DFT results

With HSE06@PBE, we obtain for Pb2SiN2Cl2 in C2/m (under 4 GPa pressure) a theoretical band gap of 3.10 eV.
Calculations on LaYTa2O8 in C2 with GGA-PBE yield a shortest O–X distance (X in the first shell) of 1.868 Å and a longest O bond length in the first coordination shell of 1.954 Å.
With GGA-PBE, we obtain for TlPbI2Br in P4/mmm (at 6 GPa) a theoretical band gap of 0.42 eV.
Calculations on Ca6AuSiN2 in Fm-3m with MACE-MPA-0 (machine-learned potential) yield a speed of sound (longitudinal, polycrystalline) of 5.290 km/s, a transverse sound velocity v_t of the polycrystalline aggregate of 3.086 km/s and a θ_D from elastic constants of 360.8 K.
With optB86b-vdW, we obtain for zirconium monogermanide (ZrGe) in Fm-3m a C44 of 23.62 GPa, a Poisson's ratio ν_H in the Hill approximation of 0.314, a speed of sound (longitudinal, polycrystalline) of 5.188 km/s, a transverse sound velocity v_t of the polycrystalline aggregate of 2.703 km/s and a θ_D from elastic constants of 329.7 K.
Calculations on GaCu2Zn in P4/mmm with GGA-PBE yield a lowest zone-centre optic mode frequency (negative when imaginary) of 90.64 cm-1.
Calculations on Pb2SrIrO6 in Fm-3m with GGA-PBEsol yield a crystal density of 8.763 g/cm3, an average nearest-neighbor distance of 2.157 Å, a unit-cell edge length a of 8.429 Å and an average distance from the Pb site to its 12 nearest neighbors of 2.988 Å.
Calculations on Mn2SnS4 in Cmmm (-1.2% biaxial strain in the (001) plane) with WC yield a largest single-site spin moment (m_max) of 4.215 μB.